Calculated properties

* Cd₃SSe₂ in Cm: PBE0 computed largest gap near EF 2.515 eV, computed occupied-unoccupied gap 2.515 eV
* NbMo(100) surface in Cmmm, d_slab = 8.1 Å: PET-MAD-S 1.6 (machine-learned potential) specific surface energy 2.9 J m⁻²
* ordered Sn₀.₅Si₀.₅O₂ in C222₁: SevenNet-l3i5 (machine-learned potential) Debye temperature (elastic) 270.6 K
* GeSi3C3Sn in Pm, B substituting for C (site 1 of 6), 16.7% B: SCAN electronic density of states near the Fermi level (within about 0.4 eV) 0.065 states/eV per atom
* NiPd₃Ge₂Si₂ in Pm: r²SCAN (remark: doubtful: it includes the strain energy of another functional's geometry) E_form -0.4 eV/atom
* In₂GaAl₃As₆ in C2/m, V_Al⁰ (site 2 of 2), 36-atom host supercell: r2SCAN+rVV10 electronic density of states near the Fermi level (within about 0.4 eV) 0.216 states/eV per atom
* Al₂B₃N₅ in C2: PET-OMat-S (machine-learned potential) E_form -1.1 eV/atom
* HfSTe in P3m1, sheet, number of layers: 1: rev-vdW-DF2 (remark: doubtful: the differences between the cells may be largely numerical noise or rounding) electronic density of states near the Fermi level (within about 0.2 eV) 0.155 states/eV per atom
* Ir₂NiSi₆ in Immm: PET-OMat-S (machine-learned potential) E_form -0.5 eV/atom
* scandium sesquitelluride in R3̄m, sheet, number of layers: 2: HSE06 electron affinity 4.6 eV
* HfGeO4 in I41/a, (001) surface, 5.2 Å film: HSE06@PBE computed Eg 5.3 eV
* KLaTi2O6 in I-42m: SevenNet-l3i5 (machine-learned potential) cell volume per atom 12 Å3/atom
* Be12Ti in C2/m, neutral Be vacancy (10-fold site), 26-atom cell, Be-rich: PBE E_form 1.7 eV
* SrCdSnH₂(112̄0) surface in P3m1, d_slab = 7.1 Å: PBEsol vertical distance between the film's topmost and bottommost nuclei 6.377 Å, minimum nearest-neighbour distance 1.813 Å
* LaSbTe in P4/nmm: PBEsol (remark: doubtful) electronic density of states near the Fermi level (within about 0.2 eV) 0.175 states/eV per atom
* Co2HfSi2 in I4/mmm: PW91 electronic density of states near the Fermi level (within about 0.2 eV) 0.504 states/eV per atom
* nevskite (bismuth monoselenide): PBE+D3(BJ) a 4.221 Å, c-axis lattice parameter 22.65 Å; vs experiment: a = 5.99 Å (298 K)
* CoNiSi₄(100) surface in C2/m, d_slab = 12.3 Å: PBE computed Eg 0.0 eV
* InAl₂Sb₃ in P3m1, In_Al⁰ (site 2 of 2), 24-atom host supercell: PBE average outward displacement of the defect's nearest neighbors 0.114 Å, largest displacement magnitude among host-lattice atoms 0.143 Å
* CaCd₂C₃N₆ in C2/m, O_N (site 1 of 2), O doping level: 8.33%: optB88-vdW computed largest gap near EF 2.160 eV, computed occupied-unoccupied gap 0.000 eV
* barium selenite(010) surface in P2₁/m, d_slab = 5.6 Å: PBEsol average nearest-neighbor distance ⟨dNN⟩ 1.882 Å, vertical distance between the film's topmost and bottommost nuclei 4.611 Å, minimum nearest-neighbour distance 1.695 Å
* cadmium orthostannate(010) surface in Pbam, d_slab = 10.0 Å: PBE (remark: doubtful: it includes the strain energy of another functional's geometry) specific surface energy 0.9 J m⁻²
* GaAlAsSb(112̄0) surface in R3m, d_slab = 10.5 Å: PBEsol specific surface energy 0.6 J m⁻²
* Nb4CNS2 in P-3m1, (11-20) surface, 8.3 Å film: AM05 electronic density of states near the Fermi level (within about 0.2 eV) 0.554 states/eV per atom